First-principles data

With rVV10, we obtain for monoclinic In4PbGe3Te4 [Cm] a calculated E_g of 0.00 eV.